DFT results

crystal; symmetry; system; method; remark; result
clean (110) facet of Mo; -; "reaction C4H7O* → C3H7* + CO* at a full inhibitor layer of butanoic acid (bound by nPrCOOH → C4H7O* + O* + ½ H2; 3.9 per nm²), 1.54 nm² cell"; r²SCAN+rVV10; -; Bader charge of the reacting Mo atom at the transition state 0.75 e
monoclinic HfO2; #14; Al_Hf, charge 0, spin 1/2, about C1 symmetry, nucleus: O with 1 Al at 1.93 Å and 2 Hf at 2.02 to 2.04 Å, 2.66 Å from the atom with the most spin; r²SCAN on HSE06 geometries; "a lower, rearranged state exists; in a test radical the isotropic part was over 25% off the all-electron value"; "¹⁷O hyperfine coupling (A_xx + A_yy + A_zz)/3 -4.13 MHz; anisotropic ¹⁷O hyperfine coupling constant b (A∥ = a + 2b) -6.03 MHz"
one In atom on defect-free freestanding single-layer 1T-HfS2; -; -; rev-vdW-DF2 on r²SCAN+rVV10 geometries; the same calculation in r2SCAN+rVV10 missed its lab check; E_sheet + E_free atom − E_sheet+atom at the most stable site 2.28 eV
the gas-phase dissociative electron attachment e⁻ + GaH2(OH2) → GaH2⁻ + H2O; -; -; PBE0-D3(BJ)//ωB97X-D3(BJ); not checked against measurements; thermochemical reaction threshold ΔE(0 K) -0.74 eV
Ge(100)-(2×1) with one Cl on each dimer atom and adsorbed SiH2I2; -; coverage 0.78 per nm², intact; r²SCAN+rVV10; at best metastable, as a reacted form is lower in r2SCAN+rVV10; "Bader charge on the adsorbate (net, positive for electron loss) 0.01 e; vacuum level shift ΔE_vac due to adsorption 0.18 eV"
zinc-blende SiC; -; Cr_Si, charge +2; DFT-PBEsol; from a small supercell, whose images affect the defect strongly; "chromium–carbon distance for the 4 closest carbon neighbors 1.86 Å; Cr–C bond-stretching stiffness for each of the 4 C atoms closest to Cr 13.5 eV/Å²"
*Al(CH3)2Br → *Al(CH3)2 + *Br on Al3Ta(110) (Al-terminated); -; -; rev-vdW-DF2; this method puts whole depositions too far uphill; reaction energy with each species adsorbed separately 0.35 eV
gaseous NbF4; -; 10 Pa in 100 Pa of N2; unimolecular rate theory on PBE0-D3(BJ); "the same calculation in ωB97M-V missed its lab check on main-group rates; a ground state's spin is unsure"; "upper-limit log10 k_tot (k_tot in s⁻¹), single-step unimolecular dissociation, all channels, 100 °C -58.6; upper-limit log10 k_tot (k_tot in s⁻¹), single-step unimolecular dissociation, all channels, 200 °C -42.7; upper-limit log10 k_tot (k_tot in s⁻¹), single-step unimolecular dissociation, all channels, 300 °C -32.4; upper-limit log10 k_tot (k_tot in s⁻¹), single-step unimolecular dissociation, all channels, 400 °C -25.3"
P–Tl pair (neutral atoms, isolated); -; lowest electronic state found, positive if the Tl end is positive; scalar-relativistic r²SCAN; -; "dipole moment at R = 2 Å 1.63 D; dipole moment at R = 2.2 Å 2.21 D; dipole moment at R = 2.4 Å 2.85 D"
monoclinic ZrO2; -; Fe_i; r²SCAN with HSE06 band edges; "a lower state may be missing; less sure for a partly filled d or f shell; a charge may not be stable; the host's gap may be too narrow"; "(-1/-2) defect level above the top of the valence band 5.17 eV; (-1/-2) defect level below the bottom of the conduction band 0.03 eV"
anatase TiO2 with 2 Ti replaced by W and 1 Ti vacancy per 8 f.u.; -; lowest arrangement found, stress-free, space group P2, the ideal anatase cell's axes a ≤ b, single domain at 0 K and fixed strain; DFT (LDA); the same calculation in r2SCAN+rVV10 missed its lab check; "lowest eigenvalue of ε(0) 17.9; intermediate principal static dielectric constant 47.1; largest principal static dielectric constant 57.1"
H at the coincidence interface of Al(111) with Al2-terminated α-Al2O3(0001); -; one solute atom per 0.83 nm², matched at 3:1 surface cells, rotated by 30°, Al2O3 strained by 2.8% and 2.8%; RPBE; "the same calculation in r2SCAN missed its lab check; an idealized interface, with no sites tried inside the Al2O3; the interface's composition is only metastable; the fracture surfaces are metastable; the conductor would break within itself first"; Rice-Wang embrittlement energy per solute atom, signed negative for embrittlers and positive for cohesion enhancers, solute ending up on the Al fracture surface 0.08 eV
argutite (GeO2); -; interstitial Cu (Cu_i) diffusion, path: the lowest for long-range travel along one line, charge +2; DFT-PBEsol; "the supercell may bias an open shell's anisotropy; not checked against measurements"; "lowest principal value of the elastic dipole difference, saddle point minus orientation-averaged ground state (positive = expansive) -0.8 eV; intermediate principal component of the activation elastic dipole, saddle point minus orientation-averaged ground state (positive if it expands the crystal) 0.6 eV; largest eigenvalue of ΔP_ij = P_ij(saddle) − ⟨P_ij(ground state)⟩ averaged over orientations (positive for lattice expansion) 0.6 eV"
sapphire (Al2O3); -; nearest-neighbor Mg_Al–H_i pair, charge +1, spin 1/2, about C1 symmetry; r²SCAN on HSE06 geometries; this charge is never the stable one; "sum of Al atomic spin populations -0.02 electrons; sum of H atomic spin populations 0.00 electrons; sum of Mg atomic spin populations 0.00 electrons; sum of O atomic spin populations 1.02 electrons"
amorphous MgAl2O4; -; reaction Mg-O + H2O → Mg-OH + H-O of one molecule with one Mg-O bond, at one 1.97 Å bond picked for a low transition state, with the attacked Mg bonded to 5 O, and the leaving O to 1 Al and 2 Mg at angles of 94° and 137° to the bond; r²SCAN on r²SCAN+rVV10 geometries; "the same calculation in r2SCAN+rVV10 missed its lab check on reaction energies; a learned potential made the glass; other bonds change too; the search is unsure in glasses with a metal; the molecule falls apart with no barrier; the attacked bond doesn't fully break"; reaction energy ΔE referenced to the isolated molecule and the bare glass, negative if favorable -0.39 eV
aqueous conversion of [Zn(C3H10N2)(H2O)4]²⁺ (octahedral, singlet, ligand bound by 2 amine N) to [Zn(C3H10N2)(H2O)3]²⁺ (trigonal bipyramidal, singlet, ligand bound by 2 amine N); -; "balanced by liquid water; ligand, in any protonation state: 1,3-diaminopropane"; PBE0-D3(BJ)/SMD//B3LYP-D4 with no outer waters; not checked against measurements; ΔG°(25 °C) -1.5 kJ mol⁻¹
indium phosphide InP; #216; in shear on (110) along [001], other stresses relaxed; DFT-r2SCAN; -; "length of the most stretched In–P bond at 0% shear strain 2.558 Å; length of the most stretched In–P bond at 1.4% shear strain 2.563 Å; length of the most stretched In–P bond at 3.5% shear strain 2.573 Å; length of the most stretched In–P bond at 7% shear strain 2.589 Å; length of the most stretched In–P bond at 10.5% shear strain 2.609 Å; length of the most stretched In–P bond at 14% shear strain 2.630 Å"
amorphous Si3N4 surface with 4.3 NH2 nm⁻² and 4.3 NH nm⁻²; -; "reaction N-H* + Ru(cymene)(chd) → N-Ru(cymene)(chd·H)* (Ru(cymene)(chd) = (1,3-cyclohexadiene)(p-cymene)ruthenium) at a full inhibitor layer of acetic acid (bound by AcOH + NH2* → C2H3O2* + NH3; 4.3 per nm²), 1.16 nm² cell, gas at 10 Pa"; transition-state theory on optB88-vdW//r²SCAN+rVV10; "not checked against measurements; a spectator ligand has slipped on or left its metal; its edge-sharing tetrahedra may be unusually reactive; one patch of a glass that a learned potential made; the product can fall back, so it assumes a further step that takes 1 s; the slab has a lower form; with estimated vibrations"; "log10 of the net turnover frequency in s⁻¹ at 150 °C, neglecting competing reactions -24.1; log10 of the net turnover frequency in s⁻¹ at 250 °C, neglecting competing reactions -22.3; log10 of the net turnover frequency in s⁻¹ at 350 °C, neglecting competing reactions -21.1"
hydroxylated α-cristobalite SiO2(101) (single silanols, 4.9 OH/nm²); -; "band of the Mo-O stretch of OH bonded to Mo (mixed with the motion of the slab's own bonds; one mode per cell) at the reacting site after the step O-MoCl4* + H2O → O-MoCl3(OH)* + HCl (earlier: MoCl5 binds at O-H and loses Cl as HCl), 1.6 nm² cell"; DFT-PBEsol; "not checked against measurements; the product may have lower forms; less sure, as it couples to atoms that were held"; infrared band strength per cell for out-of-plane polarisation 19 km/mol
CH2CHCH adsorbed on Si-terminated NiSi2(111); -; -; rev-vdW-DF2; -; "Bader charge on the adsorbate (net) -1.25 e; ΔWF on adsorption, 1.15 nm² per adsorbate -0.34 eV; highest harmonic vibrational frequency of the adsorbate 3005 cm^-1"
gas-phase ligand exchange Ir(acac)(CO)2 + SiH3N(CH3)2 → Ir(N(CH3)2)(CO)2 + SiH3OC(CH3)(CHC(CH3)(O)); -; acac: acetylacetonate; PBE0-D3(BJ)//ωB97X-D3(BJ); not checked against measurements; ΔH_rxn at 298 K 125.5 kJ mol⁻¹
monoclinic (P21/c) Hf0.5Zr0.5O2; -; clamped to the polar phase's (111) plane at -2% biaxial strain, in its own lowest orientation, one quasi-random Hf16Zr16O64 cell; DFT (LDA); "not checked against measurements; the monoclinic phase is strongly distorted"; "minimum pseudocubic lattice parameter 4.996 Å; b_pc (a_pc ≤ b_pc ≤ c_pc) 5.113 Å; largest of the three pseudocubic cell lengths 5.293 Å"
Si(100)-(2×1):H with one H on each dimer atom; -; "etch step (*Si)SiF3 + HF(g) + H2O(g) → *SiH + H2O(g) + SiF4(g) (HF breaking the last Si-Si back bond, with H2O as the proton's relay; once the site has reacted with 2 HF), 1.18 nm² cell"; transition-state theory on ωB97M-V//r²SCAN+rVV10 with a CCSD(T) cluster correction; r2SCAN+rVV10 missed its lab check on barriers; "log10 of the unimolecular rate constant in s⁻¹ at 25 °C, adsorbed state to transition state -17.6; log10 of the unimolecular rate constant in s⁻¹ at 250 °C, adsorbed state to transition state -5.7; log10 of the unimolecular rate constant in s⁻¹ at 600 °C, adsorbed state to transition state 0.5"
180° domain wall on the (11-20) plane in wurtzite GaN; -; the armchair inversion boundary, at -3% biaxial strain across the polar axis; LDA on r²SCAN+rVV10 geometries; not checked against measurements; "domain wall energy 486.3 mJ/m²; domain-wall migration barrier per unit area 418.5 mJ/m²"
amorphous ternary oxide containing indium and gallium in a mole ratio of 1 to 1; -; "O atom (bonded to 2 In and 1 Ga; 2.82 Å from the defect) at an O vacancy holding two H (charge 0; as two H on metals; the missing O was bonded to 2 In and 1 Ga; nearest metals Ga at 1.9 Å, In at 2.1 Å, In at 2.2 Å, Ga at 3.6 Å and In at 3.7 Å)"; DFT-r2SCAN; "such values missed their lab check; a learned potential made the glass"; "¹⁷O QCC (C_Q) 4.76 MHz; asymmetry parameter η of the electric field gradient tensor 0.46"
HfCl4 adsorbed on TiN(111) terminated by a NH monolayer that continues the N sublattice; -; coverage 1.08 per nm², intact; RPA@PBEsol//r²SCAN+rVV10; "not checked against measurements; an idealized termination"; electronic adsorption energy ΔE_ads, exothermic negative -1.37 eV
amorphous InGaZnO4 of low density (4.75 g/cm³); -; Ga atom (bonded to 4 O at 1.83 to 1.87 Å) (the higher in coupling of 2 such), defect-free, quenched sample 5; DFT-r2SCAN; "such values missed their lab check; a learned potential made the glass"; "⁷¹Ga quadrupole coupling C_Q (eQV_zz/h) 7.7 MHz; asymmetry parameter η of the electric field gradient tensor 0.20"
amorphous ternary oxide containing gallium and zinc in a mole ratio of 1 to 2; -; "O atom (bonded to 1 Ga and 2 Zn; to 2 Ga and 2 Zn without the defect; 3.02 Å from the defect) at an O vacancy holding two H (charge 0; as two H on metals; the missing O was bonded to 2 Ga and 1 Zn; nearest metals Ga at 1.8 Å, Zn at 2.0 Å, Zn at 2.5 Å, Zn at 2.6 Å and Zn at 3.5 Å)"; DFT-r2SCAN; "such values missed their lab check; a learned potential made the glass; includes a lasting rearrangement of the glass"; "¹⁷O QCC (C_Q) 3.06 MHz; asymmetry parameter η of the electric field gradient tensor 0.18"
aqueous conversion of [Ni(HPO4)(H2O)5] (octahedral, triplet, ligand bound by 1 phosphoryl O, protonated at phosphoryl O) to [Ni(HPO4)(H2O)4] (octahedral, triplet, ligand bound by 2 phosphoryl O, protonated at phosphoryl O); -; "balanced by liquid water; ligand, in any protonation state: phosphate"; LC-ωPBE-D3(BJ)/SMD//B3LYP-D4 with no outer waters; not checked against measurements; ΔG°(25 °C) 12.4 kJ mol⁻¹
Ga2O3 with an amorphous structure; -; "Ga atom (bonded to 4 O; to 5 O without the defect; 2.11 Å from the defect) at an O vacancy (charge +2; the missing O was bonded to 3 Ga; nearest metals Ga at 1.9 Å, Ga at 2.1 Å, Ga at 2.3 Å, Ga at 3.0 Å and Ga at 3.1 Å)"; LAK on r²SCAN geometries; "such values missed their lab check; a learned potential made the glass; includes a lasting rearrangement of the glass"; ⁷¹Ga quadrupole coupling C_Q (eQV_zz/h) 16.8 MHz
rock-salt MgO; -; V_O, neutral, 1e20 defects/cm³, 300 K, relaxation-time approximation; HSE06 (partly with r²SCAN force constants) + T-matrix and Boltzmann transport; "the same calculation in r2SCAN missed its lab check; the change in the bonds probably reaches beyond the atoms calculated; a lower structure may have been missed; this charge state may not be the stable one"; "ν at 50% cumulative κ_L 6.2 THz; phonon mean free path (MFP) at which cumulative κ reaches 50% of the total 41 nm"
gas-phase oxidative addition Ru(cymene) + NH3 → RuH(cymene)(NH2); -; cymene: p-cymene; PBE0-D3(BJ)//ωB97X-D3(BJ) (ωB97X-V for some structures); the same calculation in ωB97M-V missed its lab check on activation energies; TS enthalpy relative to isolated reactants (triplet surface, T = 298 K) 0.0 kJ mol⁻¹